Simulation summary

At the r2SCAN+rVV10 level, CsCeCoSe₃ (#63) shows a maximum spin moment within an atomic sphere of 2.28 Bohr magnetons and an energy change from the most favourable altermagnetic order to the most favourable competing order of -25 meV per magnetic atom.
At the r²SCAN level, Ta₂VSn (#40) shows a maximum spin moment within an atomic sphere of 1.07 Bohr magnetons and an energy change from the most favourable altermagnetic order to the most favourable competing order of -26 meV per magnetic atom.
According to r²SCAN, La₁₂SnGe₅ (#71) has a maximum spin moment within an atomic sphere of 0.25 Bohr magnetons.
At the r2SCAN+U level, Ba₂CrZrO₆ (#139) shows a maximum spin moment within an atomic sphere of 1.70 Bohr magnetons.